DFT results

At the PBEsol level, a nanosheet of VAsBr (ε_biax = +1% in plane) shows an average nearest-neighbor distance of 2.500 angstrom, a height difference Δz between the highest and lowest atoms of 3.229 angstrom, a minimum first-shell distance around As of 2.467 angstrom and a largest As–ligand distance in the first coordination shell of 2.467 angstrom.